* Rh₄Cu₃NiAl₄ (space group #38): SevenNet-l3i5 (machine-learned potential) (remark: doubtful) alloy formation enthalpy from the Fmmm parent compounds RhCuAl and RhNiAl 10.71 meV/atom
* Rh₄CuNi₃Al₄ (space group #38): vdW-DF (remark: doubtful: it includes the strain energy of another functional's geometry) alloy formation enthalpy from the Fmmm parent compounds RhCuAl and RhNiAl 10.71 meV/atom